Computed values

According to r2SCAN, interstitial H near the SiO2 interfaces with the +c and −c polar faces of 4H-SiC (interface model 3) (2.3 Å into the 4H-SiC from interface 2, the C face, (000-1), of 4H-SiC against SiO2, bonded to 1 C at charge +1, bonded to 3 Si at charge -1) (remark: one site in one model; shallow levels aren't counted; its depth differs with its charge) has a most stable defect charge state at the valence-band edge of 4H-SiC of 1 e and a stable charge state at the CBM of 4H-SiC of -1 e.